Calculated properties

Calculations on hexagonal TiCrP (P-62m) with hybrid DFT (HSE06) yield a theoretical E_gap of 0.00 eV.

Calculations on La2IrO5 (I4/m) (at 7.5 GPa) with DFT (r2SCAN) yield a V/N of 14.1 Å³ per atom.